{"compound": "Mo(CO)6* dissociation into Mo(CO)5* and CO* on H-precovered Mo(321) (10.8 H/nm²)", "system": "A = 1.67 nm²", "method": "harmonic transition-state theory on r2SCAN+rVV10//rev-vdW-DF2", "remark": "the same calculation in rev-vdW-DF2 missed its lab check on clean surfaces' barriers; the saddle has no imaginary mode on a rigid slab; may be too fast, as any rise to the separated fragments isn't counted", "log10 of the probability of reaction per impinging gas molecule at 300 °C, provided the layer does not block it": 0.0}
{"compound": "surface reaction CH₃CH₂I* → CH₂CH₂I* + H* over Ru(0001) at a chd coverage of 1.9 per nm²", "system": "1.59 nm² cell, chd: 1,3-cyclohexadiene", "method": "harmonic transition-state theory on r2SCAN+rVV10//rev-vdW-DF2", "remark": "the same calculation in rev-vdW-DF2 missed its lab check on clean surfaces' barriers; any barrier to entering the layer is left out; only an estimate, as no saddle converged; may be too fast, as any rise to the separated fragments isn't counted; a reactant or product has no intact minimum; further bonds break past the saddle", "log10 of the probability of reaction per impinging gas molecule at 300 °C, provided the layer does not block it": -0.3}